DFT results

formula; case; method; remark; result
P at the Σ11 (113)[1-10] symmetric tilt grain boundary of fcc Ir; Ir substitutional site, 1.7 Å off the boundary plane, 1 solute/0.86 nm²; r²SCAN; this method missed its lab check; ΔE_seg (bulk Ir substitutional reference, negative = exothermic segregation) -0.35 eV
interfacial Cl in the Ir(111)/Ti-TiN(111) coincidence interface (Ti-terminated TiN); substitutional solute on the Ir sublattice at 0.5 Å from the interfacial plane, 1.02 nm² per solute, 16:13 supercell matching, rotation 13.9°, in-plane strain in TiN of 0.8% and 0.8%; r²SCAN; "not checked against measurements; an idealized interface, with no sites tried inside the TiN"; ΔE_seg (bulk Ir substitutional reference, negative = exothermic segregation) -1.37 eV
S at the coincidence boundary between Ir (111) and Ti (0001); solute coverage 1 atom per 1.02 nm², 16:13 coincidence cell, 13.9° rotation, Ti strained 2.7% and 2.7%; PBEsol; "not checked against measurements; an idealized interface, with no sites tried inside the Ti; the interface's composition is only metastable; a lower structure may exist; a lower, rearranged form isn't counted"; E_seg at the most favorable segregation site, relative to a substitutional site in bulk Ir (negative if bound) -1.57 eV
copper at the coincidence-lattice interface of iridium (111) with the tantalum-terminated (0001) face of WC-type TaN; 1.02 nm² of interface per solute atom, surface cell ratio 16:13, relative rotation 13.9°, residual TaN strain 2.7% / 2.7%; PBEsol; "not checked against measurements; an idealized interface, with no sites tried inside the TaN"; E_seg at the most favorable segregation site, relative to a substitutional site in bulk Ir (negative if bound) -0.26 eV
Cl segregant at the coincidence interface between Ir(111) and β-Si3N4(0001); substitutional solute on the Ir sublattice at 0.4 Å from the interfacial plane, 1.60 nm² per solute, 25:3 supercell matching, rotation 30°, in-plane strain in Si3N4 of 3.2% and 3.2%; r²SCAN; "not checked against measurements; an idealized interface, with no sites tried inside the Si3N4"; ΔE_seg (bulk Ir substitutional reference, negative = exothermic segregation) -3.38 eV
Cl solute at the Ir(111)∥BLG coincidence-lattice interface; most stable interstitial site, one solute atom per 0.83 nm², matched at 13:16 surface cells, rotated by 13.9°, graphene strained by -0.5% and -0.5%; r2SCAN+rVV10; "not checked against measurements; an idealized interface, with no sites tried inside the graphene"; ΔE_seg (bulk Ir substitutional reference, negative = exothermic segregation) -4.52 eV
sulfur at the coherent heterophase boundary joining the (111) plane of iridium to the (0001) plane of ruthenium; solute coverage 1 atom per 0.77 nm², 1:1 coincidence cell, 0° rotation, Ru strained 0.5% and 0.5%; r²SCAN; "not checked against measurements; an idealized interface, with no sites tried inside the Ru"; E_seg at the most favorable segregation site, relative to a substitutional site in bulk Ir (negative if bound) -0.24 eV
Cu at the Ir/SiO2 coincidence phase boundary, (111) plane of Ir against the O-terminated (0001) plane of α-quartz SiO2; solute on the most open Ir site, one per 0.83 nm², 13:4 cell match, 13.9° rotation, SiO2 strain -0.4% and -0.4%; r²SCAN; "not checked against measurements; an idealized interface, with no sites tried inside the SiO2; the partner has distorted"; ΔE_seg (bulk Ir substitutional reference, negative = exothermic segregation) -0.94 eV
S at the metal/ceramic-type coincidence boundary joining Ir(111) to the Si-terminated (111) face of 3C-SiC; most stable interstitial site, 0.77 nm² per solute atom, 4:3 coincidence of surface unit cells, 30° in-plane rotation, strain in SiC of 1.9% and 1.9%; r²SCAN; "not checked against measurements; an idealized interface, with no sites tried inside the SiC"; ΔE_seg (bulk Ir substitutional reference, negative = exothermic segregation) 0.29 eV